Calculated properties

At the optB88-vdW//rev-vdW-DF2 level, SiHCl3 on Co/Si-terminated CoSi(100) with 13.7 preadsorbed Si atoms per nm² (1.17 nm² cell) (remark: the same calculation in rev-vdW-DF2 missed its lab check on clean surfaces; a pose with a barely broken bond is lower; an adsorbed state may be short-lived; it may split as it lands; it binds differently on the clean surface) shows a change in adsorption energy from the clean surface (positive if weaker) of 0.64 eV.
At the HSE06 ΔSCF level, an O atom (bonded to 1 Ga at 1.82 Å, 1 Zn at 1.98 Å and 1 In at 2.05 Å; 2.1 Å from the defect's centre; 1.8 Å into the amorphous InGaZnO4 from the interface) at a Ga vacancy with added H (charge -2; 1.1 Å into the amorphous InGaZnO4 from the interface) in a stack of a-SiO2/a-InGaZnO4 stack (model 2) (remark: atoms' shifts narrowly missed their lab check; one small model of the interface; includes a wider rearrangement of the stack; atoms move off their sites) shows a core-level O 1s binding-energy shift (relative to the mean line inside the amorphous InGaZnO4 without the defect) of -1.13 eV.
According to LAK with a full core hole on r2SCAN geometries, an O atom (neighbours Zn at 1.93 Å (which has 5 O), Zn at 1.95 Å (5 O), Ga at 1.98 Å (5 O), Zn at 2.36 Å (5 O)) in InGaZnO4 (amorphous, low density, 5.53 g/cm³) (defect-free, quenched sample 5, 1 eV broadening, energy scale calibrated to ZnO's measured peak) (remark: not checked against measurements; a learned potential made the glass) has a peak cross-section of the O K-edge absorption (1st of 3 peaks) of 1.01 Mb, a peak cross-section of the O K-edge absorption (2nd of 3 peaks) of 0.64 Mb and a peak cross-section of the O K-edge absorption (3rd of 3 peaks) of 0.71 Mb.
According to PBE0-D3(BJ)//ωB97X-D3(BJ), the gas-phase oxidative-addition pathway from IrH(PF3)3 + CH4 to IrH2(CH3)(PF3)3 (remark: the same calculation in ωB97M-V missed its lab check on transition metals' reaction enthalpies) has a reaction enthalpy at 298 K of -30.7 kJ/mol.
At the r2SCAN+rVV10 on rev-vdW-DF2 geometries level, an ordered monolayer of the carboxylic acid C7H6O2 (R-COOH → RCOO* + H*, R = phenyl, H* on a surface anion) on bare β-Ga2O3(010) (1.46 molecules per nm², 1 per cell) (remark: not checked against measurements; the uncoated surface has a lower, rebuilt form) shows a reaction energy per molecule (from the uncoated surface and the gas, negative if favourable) of -3.65 eV.
According to binary-encounter-Bethe (BEB) theory on Hartree-Fock orbitals with an ωB97M-V threshold, gaseous GeMe3(NiPr2) (name: (diisopropylamino)trimethylgermane) (remark: not checked against measurements) has a total electron-impact ionization cross section at 8 eV of 0.131 Å², a total electron-impact ionization cross section at 10 eV of 0.571 Å², a total electron-impact ionization cross section at 12 eV of 1.18 Å², a total electron-impact ionization cross section at 15 eV of 3.38 Å², a total electron-impact ionization cross section at 20 eV of 10.1 Å² and a total electron-impact ionization cross section at 30 eV of 20.1 Å².
According to rev-vdW-DF2//r2SCAN+rVV10, the reaction SnH3* → SnH2* + H* (decomposition of an adsorbed fragment; the group's H moves to a surface Ge atom that is two bonds from its site, and its Sn atom bonds to a surface Ge atom that is two bonds from its site) at the two atoms of one dimer (Ge-SnH3 and Ge-H) on otherwise clean Ge(001)-2×1 (2.56 nm² cell) (remark: not checked against measurements; a state with two lone dangling bonds may have a lower, spin-polarized form) has a reaction energy of -0.10 eV.
At the PBEsol level, randomly placed F atoms on Co sites in cobalt disilicide (CoSi2) (space group Fm-3m) (2.9 per 100 lattice sites, or 9% of the Co sites) (remark: many defects may have changed form on relaxing; not fully relaxed) shows a root-mean-square displacement of the atoms from their lattice sites of 0.21 Å and a largest principal strain against the perfect crystal at equal volume (in any cell, uncertain by up to 2 points) of 0.3 %.